Calculations on Cl2LiNa (R-3m) with DD-RSH-CAM yield a calculated excess of the least direct gap over the band gap by DD-RSH-CAM of 0.00 eV.
Calculations on AlBe2LiSe4 (Pc) with DD-RSH-CAM with spin-orbit coupling yield a calculated excess of the least direct gap over the band gap by DD-RSH-CAM of 0.00 eV.
With DD-RSH-CAM with spin-orbit coupling, we obtain for Ba2InSbTe5 (Cmc2_1) a calculated excess of the least direct gap over the band gap by DD-RSH-CAM of 0.25 eV.
With DD-RSH-CAM, we obtain for rock-salt CaO (Fm-3m) a calculated excess of the least direct gap over the band gap by DD-RSH-CAM of 0.43 eV.